According to DFT-PBEsol, TaNbNi2 [Imma] has a B0 of 220 GPa. According to DFT-PBEsol, PbBiAsO5 [No. 2] has a B0 of 31 GPa. According to DFT-PBEsol, Pd6AgGa2 [No. 69] has a B0 of 176 GPa. According to SevenNet-0 (machine-learned potential), LaY2Ga6 [No. 166] has a B0 of 72 GPa. At the MACE-MPA-0 (machine-learned potential) level, BaMoF6 [No. 148] shows a B0 of 25 GPa. At the DFT-PBEsol level, NiCu5Al4 [No. 156] shows a B0 of 122 GPa. At the MACE-MPA-0 (machine-learned potential) level, Ca2HfPbO6 [P21/c] shows a B0 of 143 GPa. According to PET-MAD-S 1.6 (machine-learned potential), BaAuIn2Si [I4mm] has a B0 of 58 GPa. At the PET-OMat-S (machine-learned potential) level, Pd3Ni3GeSi2 [P-62m] shows a B0 of 173 GPa. At the PET-OMat-S+D3(BJ) (machine-learned potential) level, LiAg3Cu2P2S8 [No. 5] shows a B0 of 63 GPa. According to PET-OMat-S (machine-learned potential), Mo4Cr9 [No. 166] has a B0 of 225 GPa. According to PET-OMAD-S (machine-learned potential), Zr2Ti2As4TeSe3 [No. 5] has a B0 of 89 GPa.